Task: estimate the the RPA on formation and cohesion (on r2SCAN's orbitals) result for BaMg2P2 (P-3m1).
Answer: E_coh (RPA) 3.39 eV/atom and RPA-calculated E_form -1.15 eV/atom

Q: What does the RPA on formation and cohesion (on r2SCAN's orbitals) give for SrCa(O2)2 (C2)?
A: The E_coh (RPA) is 4.32 eV/atom and the RPA-calculated E_form is -2.17 eV/atom.